DFT results

A P-on-O substitution (PO) (site 4 of 8) in Hf₃TiO₈ (space group Pm) (substitution level 1/32) was studied in PBEsol+DMFT, where its long-time d-shell moment in the paramagnet (maximum over sites) equals 0.424 μB and its largest instantaneous d-shell magnetic moment equals 1.242 μB.

Cl substituting for O (3-fold site) in BaMnS2O8 (space group R-3) (1 in 32) was studied in PBEsol+DMFT, where its long-time d-shell moment in the paramagnet (maximum over sites) equals 4.882 μB and its largest instantaneous d-shell magnetic moment equals 4.893 μB.

Within PBEsol+DMFT, a Hg-on-Al substitution (HgAl) in Fe₄CoAl₂ (space group R-3m) (substitution level 1/8) is found to have a long-time d-shell moment in the paramagnet (maximum over sites) of 1.987 μB and a largest instantaneous d-shell magnetic moment of 2.418 μB.

Within PBEsol+DMFT, Fe₂NiZnN (space group P4/mmm) is found to have a long-time d-shell moment in the paramagnet (maximum over sites) of 1.691 μB and a largest instantaneous d-shell magnetic moment of 2.261 μB.

the RbMgRhCl₆ (11-20) surface (space group P312) (6.2 Å thick) was studied in PBEsol+DMFT, where its long-time d-shell moment in the paramagnet (maximum over sites) equals 0.032 μB and its largest instantaneous d-shell magnetic moment equals 1.089 μB.

Within PBEsol+DMFT, the CoMoAs₂ (10-10) surface (space group P6₃/mmc) (5.9 Å thick) is found to have a long-time d-shell moment in the paramagnet (maximum over sites) of 0.781 μB, a largest instantaneous d-shell magnetic moment of 1.943 μB and a ratio of the quasiparticle effective mass to the band mass of 1.631.

Within PBEsol+DMFT, Mo substituting for Fe in FePd3 (space group P63/mmc) (1 in 6) is found to have a long-time d-shell moment in the paramagnet (maximum over sites) of 2.988 μB and a largest instantaneous d-shell magnetic moment of 3.092 μB.

Zr₂CoPt₃Si₄ (space group P-4m2) was studied in PBEsol+DMFT, where its long-time d-shell moment in the paramagnet (maximum over sites) equals 0.280 μB and its largest instantaneous d-shell magnetic moment equals 1.387 μB.

the TiZn₆ (0001) surface (space group R-3m) (6.9 Å thick) was studied in PBEsol+DMFT, where its long-time d-shell moment in the paramagnet (maximum over sites) equals 0.373 μB, its largest instantaneous d-shell magnetic moment equals 1.815 μB and its ratio of the quasiparticle effective mass to the band mass equals 1.167.

Within PBEsol+DMFT, CsRu2P2 (space group I4/mmm) is found to have a long-time d-shell moment in the paramagnet (maximum over sites) of 0.075 μB, a largest instantaneous d-shell magnetic moment of 1.457 μB and a ratio of the quasiparticle effective mass to the band mass of 1.111.

Within PBEsol+DMFT, TaRh₂ (space group Cmcm) is found to have a long-time d-shell moment in the paramagnet (maximum over sites) of 0.055 μB, a largest instantaneous d-shell magnetic moment of 1.256 μB and a ratio of the quasiparticle effective mass to the band mass of 1.077.

D019 Fe₃Ge was studied in PBEsol+DMFT, where its long-time d-shell moment in the paramagnet (maximum over sites) equals 1.320 μB and its largest instantaneous d-shell magnetic moment equals 2.110 μB.

Within PBEsol+DMFT, Nb₂W₃MoC₆ (space group Pmm2) is found to have a long-time d-shell moment in the paramagnet (maximum over sites) of 0.124 μB and a largest instantaneous d-shell magnetic moment of 1.709 μB.

orthorhombic MnAl₆ was studied in PBEsol+DMFT, where its long-time d-shell moment in the paramagnet (maximum over sites) equals 0.245 μB and its largest instantaneous d-shell magnetic moment equals 1.890 μB.

Within PBEsol+DMFT, a Co-on-Pt substitution (CoPt) in Fe₂Pt (space group Fd-3m) (substitution level 1/8) is found to have a long-time d-shell moment in the paramagnet (maximum over sites) of 2.165 μB and a largest instantaneous d-shell magnetic moment of 2.553 μB.

Within PBEsol+DMFT, the Ta₂VFe (110) surface (space group P4/mmm) (6.5 Å thick) is found to have a long-time d-shell moment in the paramagnet (maximum over sites) of 1.078 μB, a largest instantaneous d-shell magnetic moment of 2.148 μB and a ratio of the quasiparticle effective mass to the band mass of 1.619.

Cu3V2O8 (space group P21/c) was studied in PBEsol+DMFT (remark: not the ground state), where its long-time d-shell moment in the paramagnet (maximum over sites) equals 0.879 μB and its largest instantaneous d-shell magnetic moment equals 0.965 μB.

Within PBEsol+DMFT, a (10-11) thin film of VSn (≈8 Å thick, Sn → In substitution at the outermost Sn sites) is found to have a long-time d-shell moment in the paramagnet (maximum over sites) of 0.823 μB, a largest instantaneous d-shell magnetic moment of 2.143 μB and a ratio of the quasiparticle effective mass to the band mass of 1.542.

Within PBEsol+DMFT, Co₄N (space group Pm-3m) is found to have a long-time d-shell moment in the paramagnet (maximum over sites) of 1.684 μB and a largest instantaneous d-shell magnetic moment of 1.899 μB.

Within PBEsol+DMFT, a neutral Cu vacancy (VCu) in TlCuMnSe₂ (space group I-4m2) (25 atoms/cell) (remark: not the ground state) is found to have a long-time d-shell moment in the paramagnet (maximum over sites) of 4.671 μB and a largest instantaneous d-shell magnetic moment of 4.710 μB.

A Ru-on-Nb substitution (RuNb) in fergusonite LuNbO₄ (space group C2/c) (dopant: Ru, 12.5%) was studied in PBEsol+DMFT, where its long-time d-shell moment in the paramagnet (maximum over sites) equals 0.782 μB and its largest instantaneous d-shell magnetic moment equals 1.567 μB.

Within PBEsol+DMFT, the CuClI (010) surface (space group P-1) (11.7 Å thick) is found to have a long-time d-shell moment in the paramagnet (maximum over sites) of 0.010 μB, a largest instantaneous d-shell magnetic moment of 0.267 μB and a ratio of the quasiparticle effective mass to the band mass of 1.001.

Within PBEsol+DMFT, CaNi₃O₄ (space group Pm-3n) is found to have a long-time d-shell moment in the paramagnet (maximum over sites) of 1.798 μB and a largest instantaneous d-shell magnetic moment of 1.859 μB.

Within PBEsol+DMFT, a Si-on-Al substitution (SiAl) (9-fold site) in La₃NiAl₅ (space group P31m) (substitution level 1/15) is found to have a long-time d-shell moment in the paramagnet (maximum over sites) of 0.055 μB and a largest instantaneous d-shell magnetic moment of 1.023 μB.

Within PBEsol+DMFT, a neutral O vacancy (VO) in BiNbO₄ (space group I4₁/a) (24 atoms/cell) is found to have a long-time d-shell moment in the paramagnet (maximum over sites) of 0.000 μB and a largest instantaneous d-shell magnetic moment of 1.425 μB.

Within PBEsol+DMFT, RhCo (space group I41/amd) is found to have a long-time d-shell moment in the paramagnet (maximum over sites) of 0.732 μB, a largest instantaneous d-shell magnetic moment of 1.655 μB and a ratio of the quasiparticle effective mass to the band mass of 1.919.

the AgCuTeO (100) surface (space group P4/nmm) (5.6 Å thick) was studied in PBEsol+DMFT, where its long-time d-shell moment in the paramagnet (maximum over sites) equals 0.469 μB, its largest instantaneous d-shell magnetic moment equals 0.876 μB and its ratio of the quasiparticle effective mass to the band mass equals 2.375.

Co₃CSn (space group R-3m) was studied in PBEsol+DMFT, where its long-time d-shell moment in the paramagnet (maximum over sites) equals 0.311 μB, its largest instantaneous d-shell magnetic moment equals 1.431 μB and its ratio of the quasiparticle effective mass to the band mass equals 1.571.

TaNbWMo (space group Cmmm) was studied in PBEsol+DMFT, where its long-time d-shell moment in the paramagnet (maximum over sites) equals 0.076 μB, its largest instantaneous d-shell magnetic moment equals 1.740 μB and its ratio of the quasiparticle effective mass to the band mass equals 1.046.

Within PBEsol+DMFT, CoPtNi₂ (space group I4/mmm) is found to have a long-time d-shell moment in the paramagnet (maximum over sites) of 1.391 μB and a largest instantaneous d-shell magnetic moment of 1.813 μB.

A Co-on-Ni substitution (CoNi) in Na₂NiO₂ (space group Cmc2₁) (substitution level 1/6) was studied in PBEsol+DMFT, where its long-time d-shell moment in the paramagnet (maximum over sites) equals 2.864 μB and its largest instantaneous d-shell magnetic moment equals 2.909 μB.

Within PBEsol+DMFT, a Hf-on-Ca substitution (HfCa) in CaCo₅ (space group P6/mmm) (substitution level 1/6) is found to have a long-time d-shell moment in the paramagnet (maximum over sites) of 1.027 μB and a largest instantaneous d-shell magnetic moment of 1.641 μB.